formula; space group; case; theory; computed band gap Eg [eV]
HfTa₂MoC₄; C2/m, #12; (010) face, t_film = 7.9 Å; rMS-RPBEl; 0.00
L10 PdCd; -; (110) face, t_film = 8.5 Å; DFT-r2SCAN; 0.00
MgYCu2; Fm-3m; (110) surface, 7.0 Å film; DFT-HSE06; 0.00
HfNi₂As₂; P-3m1, #164; (11-20) face, t_film = 5.9 Å; r2SCAN+rVV10; 0.00